Al2Ga2P3As (space group P3m1) by r²SCAN => average volume per atom 21.0 Å³/atom